With rVV10, we obtain for a sheet of USbAsO6 (space group Cm) (1 layer) (remark: doubtful) an EA of 4.36 eV.
With MACE-MPA-0 (machine-learned potential), we obtain for the MnFeS₃ (010) surface (space group P2₁/m) (thickness t = 8.1 Å) a surface energy σ of 0.47 J m-2.
Calculations on TiCoSi₄ (space group R3̄m) with HSE06 hybrid DFT (remark: doubtful: it includes the strain energy of another functional's geometry) yield an enthalpy of formation of -0.35 eV/atom.
Calculations on Cu₂GeSTe₂ (space group Imm2) with PET-MAD-S 1.6 (machine-learned potential) (remark: without LO-TO splitting) yield a highest optical phonon frequency at Γ of 282 cm-1.